single Au atom adsorbed on clean WC(0001) with W as the outermost layer, no chemical reaction with the support
functional: PBEsol
remark: the same calculation in r2SCAN+rVV10 missed its lab check
binding energy relative to the free atom (positive = bound): 4.05 eV

a single Ag adatom on monolayer WSe2, unreacted with the surface
functional: r2SCAN+rVV10
remark: this method missed its lab check
binding energy relative to the free atom (positive = bound): 0.71 eV

a single Ir adatom on Si(110), with one H on each top Si atom, including any reaction with the surface
functional: rev-vdW-DF2
remark: the same calculation in r2SCAN+rVV10 missed its lab check; it reacts with the surface, and a lower structure may well be missing
binding energy relative to the free atom (positive = bound): 5.61 eV

adsorbed Au monomer on ML 1T-HfS₂, no chemical reaction with the support
functional: PBEsol
remark: the same calculation in r2SCAN+rVV10 missed its lab check; rests on an intact structure that is metastable against reacting with the surface
binding energy relative to the free atom (positive = bound): 1.79 eV

a single Ir adatom on a free monolayer of MoS2, with one top S in 16 missing, unreacted with the surface
functional: HSE06+D3(BJ)//r2SCAN+rVV10
remark: the same calculation in r2SCAN+rVV10 missed its lab check
binding energy relative to the free atom (positive = bound): 5.51 eV

single Ir adatom on clean TaC(100), no chemical reaction with the support
functional: RPBE
remark: the same calculation in r2SCAN+rVV10 missed its lab check
binding energy relative to the free atom (positive = bound): 4.99 eV

single Pt adatom on clean GaN(101̄0), no chemical reaction with the support
functional: r2SCAN+rVV10
remark: this method missed its lab check
binding energy relative to the free atom (positive = bound): 4.08 eV

a single Ni adatom on bare MgO(100), unreacted with the surface
functional: rev-vdW-DF2
remark: the same calculation in r2SCAN+rVV10 missed its lab check; the program warned about an electronic state
binding energy relative to the free atom (positive = bound): 1.80 eV